Simulation summary

Task: estimate the r²SCAN result for AlInMnSe4 (space group I-4).
Answer: magnetic moment per atom 0.00 μB/atom

Task: estimate the r²SCAN result for the (100) face of Nb3Si (space group I-4).
Answer: specific surface energy 2.48 J/m^2

Q: What does r²SCAN give for the (110) face of A15 AuTa3 (space group Pm-3n)?
A: The specific surface energy is 2.63 J/m^2.

Q: What does r²SCAN+rVV10 give for Ga2Cu2La (space group P4/nmm)?
A: The density is 7.45 g/cm³, the formation energy with respect to competing phases is 15 meV/atom, the cohesive energy is 4.19 eV/atom and the total density of states (TDOS) at E_F is 0.58 per eV per atom.